First-principles data

r²SCAN gives Ni2LaGeN (Cmcm) a nearest neighbours (Ni–N) of 1.93 Å, a nearest neighbours (Ni–Ge) of 2.41 Å and a nearest neighbours (La–N) of 2.58 Å. r²SCAN predicts that AlZn3Sc2 (P63/mmc) has a nearest neighbours (Zn–Zn) of 2.53 Å, a nearest neighbours (Zn–Al) of 2.63 Å and a nearest neighbours (Sc–Zn) of 3.01 Å. r²SCAN predicts that Cu3FeS4 (P-43m) has a nearest neighbours (Fe–S) of 2.23 Å and a nearest neighbours (Cu–S) of 2.28 Å. r²SCAN predicts that Fe3CoPd12 (P4/mmm) has a nearest neighbours (Fe–Pd) of 2.71 Å and a nearest neighbours (Co–Pd) of 2.72 Å. r²SCAN gives AgCaTeF (P4/nmm) a nearest neighbours (Ca–F) of 2.40 Å and a nearest neighbours (Ag–Te) of 2.90 Å. r²SCAN+rVV10 predicts that C9H13CuIN9S3 (P-1) has a nearest neighbours (N–H) of 1.04 Å, a nearest neighbours (C–H) of 1.08 Å, a nearest neighbours (C–N) of 1.30 Å, a nearest neighbours (C–S) of 1.70 Å, a nearest neighbours (Cu–N) of 1.99 Å and a nearest neighbours (H–I) of 2.94 Å. r²SCAN predicts that Ti3Fe8Al (R3m) has a nearest neighbours (Fe–Fe) of 2.39 Å, a nearest neighbours (Ti–Fe) of 2.78 Å and a nearest neighbours (Fe–Al) of 2.81 Å. r²SCAN predicts that Hf3Pd2PtAl3 (P-6) has a nearest neighbours (Pd–Al) of 2.55 Å, a nearest neighbours (Pt–Al) of 2.70 Å, a nearest neighbours (Hf–Pt) of 2.76 Å and a nearest neighbours (Hf–Pd) of 2.78 Å. r²SCAN+rVV10 predicts that Np3ScK4Se8 (R-3m) has a nearest neighbours (Sc–Se) of 2.79 Å, a nearest neighbours (Np–Se) of 2.93 Å and a nearest neighbours (K–Se) of 3.26 Å. r²SCAN predicts that Pt8Pd2Zr (C2/m) has a nearest neighbours (Pd–Pt) of 2.76 Å, a nearest neighbours (Pt–Pt) of 2.76 Å and a nearest neighbours (Zr–Pt) of 2.76 Å. r²SCAN gives Al4CoY (Pmma) a nearest neighbours (Co–Al) of 2.28 Å and a nearest neighbours (Y–Co) of 2.86 Å. r²SCAN gives Cr4Mn2Ga3N3 (C2/c) a nearest neighbours (Cr–N) of 1.98 Å, a nearest neighbours (Mn–N) of 2.10 Å and a nearest neighbours (Mn–Ga) of 2.66 Å. r²SCAN gives Ca2RhB10 (Pbam) a nearest neighbours (B–B) of 1.66 Å, a nearest neighbours (Rh–B) of 2.21 Å and a nearest neighbours (Ca–B) of 2.93 Å. r²SCAN+U gives NiFe3Cr2P6O24 (P1) a nearest neighbours (P–O) of 1.50 Å, a nearest neighbours (Fe–O) of 1.88 Å, a nearest neighbours (Ni–O) of 1.90 Å and a nearest neighbours (Cr–O) of 2.01 Å. r²SCAN gives Na3TcO5 (P3121) a nearest neighbours (Tc–O) of 1.76 Å and a nearest neighbours (Na–O) of 2.29 Å. r²SCAN gives Cr5As4 (I4/m) a nearest neighbours (Cr–As) of 2.49 Å. r²SCAN+rVV10 predicts that BiLiRb2Cl6 (Fm-3m) has a nearest neighbours (Li–Cl) of 2.51 Å, a nearest neighbours (Bi–Cl) of 2.68 Å and a nearest neighbours (Rb–Cl) of 3.67 Å. r²SCAN predicts that BaSr2Zn2 (C2/m) has a nearest neighbours (Zn–Zn) of 2.55 Å, a nearest neighbours (Sr–Zn) of 3.24 Å and a nearest neighbours (Ba–Zn) of 3.81 Å. r²SCAN gives AlThSbO6 (P312) a nearest neighbours (Al–O) of 1.92 Å, a nearest neighbours (Sb–O) of 1.98 Å and a nearest neighbours (Th–O) of 2.35 Å. r²SCAN gives YCu2Zn10 (Fmmm) a nearest neighbours (Cu–Cu) of 2.48 Å, a nearest neighbours (Zn–Zn) of 2.48 Å, a nearest neighbours (Cu–Zn) of 2.50 Å and a nearest neighbours (Y–Zn) of 3.08 Å. r²SCAN predicts that Ga4La2Sr (Immm) has a nearest neighbours (Ga–Ga) of 2.49 Å, a nearest neighbours (La–Ga) of 3.22 Å and a nearest neighbours (Sr–Ga) of 3.40 Å. r²SCAN gives PdNi6Mo (P4/mmm) a nearest neighbours (Mo–Ni) of 2.50 Å, a nearest neighbours (Ni–Ni) of 2.50 Å and a nearest neighbours (Ni–Pd) of 2.54 Å. r²SCAN+rVV10 predicts that SnCaP (P4/nmm) has a nearest neighbours (Sn–P) of 2.46 Å and a nearest neighbours (Ca–P) of 2.88 Å. r²SCAN+U+rVV10 predicts that Mn3PbBr8 (R-3m) has a nearest neighbours (Mn–Br) of 2.71 Å and a nearest neighbours (Pb–Br) of 2.96 Å.